Simulation summary

A carbon-for-oxygen substitution (CO) in beta-Ga$_2$O$_3$ (charge +3, spin 1/2, on the O site with 3 Ga at a mean 1.91 Å, about C1 symmetry, nucleus: Ga with 4 O at 1.79 to 1.95 Å, 2.59 Å from the atom with the most spin) was studied in PBEsol on HSE06 geometries (remark: this charge is never the stable one; the isotropic part lacks core polarization), where its gallium-69 contact hyperfine constant equals 153 MHz and its Ga-69 dipolar hyperfine constant A$_{dip}$ (A∥ = A$_{iso}$ + 2A_dip) equals 7.01 MHz. the aqueous cleavage of the Si-N bond of Si(NH2)3-NHSi(OH)3 (a cluster model of silicon nitride) by HF with H3O⁺ (3 further explicit waters, etchant at 1 mol/L, its parts already together, associative path) was studied in ωB97M-V/SMD//B3LYP-D4 (remark: this method missed its lab check; the change with temperature is unreliable; probably overstates the barrier, as another protonated group would leave first; another path, with a much lower barrier, may be taken instead; ωB97M-V's Si-N barriers are far below those from measured etch rates), where its largest free energy barrier at 80 °C measured from the reactants or any preceding minimum equals 74.3 kJ mol⁻¹ and its log10 of the per-bond transition state theory rate in s⁻¹ at 80 °C with 1 M preformed etchant complex equals 1.9.